DFT results

Q: What does DFT (r2SCAN) give for Ti5Si2O in No. 12 (remark: the magnetic order is undecided)?
A: The total magnetic moment per atom is 0.10 μB/atom.

Task: estimate the r2SCAN+rVV10 result for ordered AlSb0.8P0.2 in No. 4.
Answer: mass density 3.99 g/cm^3, energy relative to competing phases 25 meV atom⁻¹ and cohesive energy of the solid 3.66 eV/atom

Q: What does DFT (r2SCAN) give for Hf2Mn3Ge in No. 166?
A: The E_f is -0.32 eV/atom.

Task: estimate the DFT (r2SCAN) result for the (0 0 1) surface of V8MoGe in No. 10.
Answer: surface energy σ 2.36 J m⁻²

Task: estimate the r2SCAN+rVV10 result for NbCo2As3 in No. 187.
Answer: mass density 8.17 g/cm^3, energy relative to competing phases 32 meV atom⁻¹, cohesive energy of the solid 4.72 eV/atom and density of states at the Fermi energy 0.55 per eV per atom

Q: What does DFT (r2SCAN) give for MgInO2 in No. 129?
A: The mass density is 5.06 g/cm^3, the energy relative to competing phases is 42 meV atom⁻¹ and the cohesive energy of the solid is 4.67 eV/atom.

Q: What does HSE06 with spin-orbit coupling give for chalcopyrite ZnGeP2 in No. 122?
A: The HSE06 direct–fundamental gap difference including SOC is 0.15 eV and the SOC-induced band gap narrowing (HSE06) is 0.01 eV.

Task: estimate the DFT (r2SCAN) result for Mn2Co5Sb in Amm2.
Answer: total magnetic moment per atom 1.94 μB/atom

Q: What does DFT (r2SCAN) give for Ho4Ga2AlSi2 in No. 12 (remark: 4f moments left out)?
A: The total magnetic moment per atom is 0.00 μB/atom.

Task: estimate the r2SCAN+U result for Gd3TiO6 in No. 148.
Answer: total magnetic moment per atom 0.00 μB/atom

Q: What does G0W0 from r2SCAN, before the exciton give for MgInGaSe4 in No. 82?
A: The calculated Eg (G0W0, no excitonic correction) is 2.98 eV.

Q: What does r2SCAN+rVV10 give for Hf2CO2 in No. 194?
A: The calculated electronic band gap is 0.68 eV.

Q: What does DFT (r2SCAN) give for Sc2Be3SiC4 in No. 164?
A: The E_f is -0.53 eV/atom.

Task: estimate the DFT (r2SCAN) result for BaMgMoO5 in No. 194.
Answer: total magnetic moment per atom 0.00 μB/atom

Q: What does DFT (r2SCAN) give for La5YGe4 in R3 (remark: the magnetic order is undecided)?
A: The maximum atomic magnetic moment μ_max is 0.08 Bohr magnetons, the net magnetization is 0.05 T and the magnitude of the spin polarisation P at the Fermi energy is 11 %.

Task: estimate the HSE06+D3 result for GeSi2Te5 in P21/c.
Answer: cell volume per atom 29.4 A^3/atom